{"formula": "tetragonal SrTiO₃(001) (SrO termination), clean at the outset, after O→Cl exchange of 7.4 O per nm² with 2 Cl per O removed", "case": "1.21 nm² cell", "xc": "r²SCAN+rVV10", "remark": "a rebuilt layer, which a real surface needn't reach; from a provisional projection", "ICOHP_avg,before of retained Sr–O back bonds for surface Sr that ends up bonded to 5 added Cl [eV]": -0.56, "back-bond strength as mean ICOHP after modification, intact Sr–O bonds of surface Sr bonded to 5 added Cl [eV]": -0.61}
{"formula": "reaction Cu(hfac)(cod)(g) + 3/2 [Al(N(CH3)2)3]2(g) + 7/2 H2(g) → CuAl2(s) + Al(N(CH3)2)2(hfac)(g) + cod(g) + 7 HN(CH3)2(g)", "case": "cod: 1,5-cyclooctadiene, hfac: hexafluoroacetylacetonate", "xc": "r²SCAN+rVV10//rev-vdW-DF2", "remark": "this method missed its lab check, putting depositions too far uphill", "reaction energy (electronic) [eV]": 2.23, "reaction free energy at 200 °C with each gas at 1 bar [eV]": -0.49, "reaction free energy at 300 °C with each gas at 1 bar [eV]": -1.15, "reaction free energy at 400 °C with each gas at 1 bar [eV]": -1.78}
{"formula": "H substituting for one W atom at a depth of 3.1 Å in Si-terminated tetragonal WSi₂(112)", "case": "H sits at the side of the vacancy, whose formation is included", "xc": "rev-vdW-DF2", "height of the hydrogen atom over the uppermost atoms of the pristine surface [Å]": -3.71, "off-centre displacement of the hydrogen atom [Å]": 1.21, "H–Si nearest-neighbour distance [Å]": 1.54, "H Bader charge [e]": -0.60, "maximum displacement of the host atoms [Å]": 0.55}
{"formula": "H₃PO₄-mediated Si–N bond cleavage in the Si(NH₂)₂(OH)-NHSiH₃ cluster model of SiN_x in water", "case": "no further explicit waters, etchant at 1 mol/L, associative path", "xc": "ωB97M-V/SMD//B3LYP-D4", "remark": "this method missed its lab check; the vibrations don't confirm a saddle", "Eel(TS2, H transfer) − Eel(separated reactants) [kJ mol⁻¹]": -109.4}
{"formula": "amorphous La2Si2O7", "case": "reaction La-O + CH3OH → La-OCH3 + H-O of one molecule with one La-O bond, at one 2.51 Å bond picked as typical, with the attacked La bonded to 7 O, and the leaving O to 1 Si and 2 La at angles of 97° and 136° to the bond", "xc": "r²SCAN+rVV10", "remark": "this method missed its lab check on reaction energies; a learned potential made the glass; other bonds change too; the search is unsure in glasses with a metal; the molecule falls apart with no barrier", "reaction Gibbs energy at 25 °C and 1 bar partial pressure of each gas [eV]": 1.77, "reaction Gibbs energy at 400 °C and 1 bar partial pressure of each gas [eV]": 2.54, "reaction Gibbs energy at 900 °C and 1 bar partial pressure of each gas [eV]": 3.52}
{"formula": "displacement of 4 H₂O from [Zn(H₂O)₆]²⁺(aq) by C₆H₁₈N₄(aq) to form [Zn(C₆H₁₈N₄)(H₂O)₂]²⁺(aq)", "case": "ligand, in any protonation state: triethylenetetramine", "xc": "PBE0-D3(BJ)/SMD//B3LYP-D4 with 12 explicit outer waters", "remark": "the same calculation in ωB97M-V/SMD missed its lab check; the method's mean absolute error on like measurements is 3.3 log units", "log10 of the association constant at 25 °C": 18.4}
{"formula": "a-InGaZnO (In:Ga:Zn = 2:1:1)", "case": "O atom (bonded to 3 In and 1 Ga; 3.81 Å from the defect) at an O vacancy (charge 0; the missing O was bonded to 1 In and 2 Ga; nearest metals In at 1.6 Å, Ga at 1.7 Å, Ga at 2.2 Å, Zn at 3.4 Å and Zn at 3.5 Å)", "xc": "LAK on r²SCAN geometries", "remark": "such values missed their lab check; a learned potential made the glass", "¹⁷O C_Q [MHz]": 2.64}
{"formula": "(0001)-oriented β-Si₃N₄ with 6.0 NH₂ and 6.0 NH surface species per nm²", "case": "band of the N-C stretch of CH2 bonded to C and N (mixed with the N-C stretch of CH3 bonded to N; the higher in wavenumber of 2 such; one mode per cell) at the reacting site before the step N-Hf(NH2)(NEtMe)2* + NH3 → N-Hf(NH2)2(NEtMe)* + HNEtMe (earlier: Hf(NEtMe)4 binds at N-H and loses NEtMe as HNEtMe, then NH3 replaces the grafted group's NEtMe with NH2, releasing HNEtMe), 1.5 nm² cell", "xc": "r²SCAN+rVV10", "remark": "such values missed their lab check in r2SCAN+rVV10", "ν̃_harm [cm⁻¹]": 1167}